Simulation summary

DFT-PBEsol run on Zr4Pt4PbGeSn2 (Cm) finished: longitudinal speed of sound in a polycrystal = 4.606 km/s, transverse speed of sound in a polycrystal = 2.432 km/s, elastic Debye temperature = 293.7 K
DFT-PBEsol run on In3AlAsSb3 (Cm, no. 8) finished: longitudinal speed of sound in a polycrystal = 3.856 km/s, transverse speed of sound in a polycrystal = 2.104 km/s, elastic Debye temperature = 221.4 K